Simulation summary

With detailed balance with unit sticking on optB88-vdW//rev-vdW-DF2, we obtain for CH3Cl adsorbed on Ir(111) (remark: the same calculation in rev-vdW-DF2 missed its lab check on binding energies) a log10 of the thermal desorption rate constant k_des in s⁻¹ at 200 °C of 9.6, a log10 of the thermal desorption rate constant k_des in s⁻¹ at 300 °C of 10.5 and a log10 of the thermal desorption rate constant k_des in s⁻¹ at 400 °C of 11.1.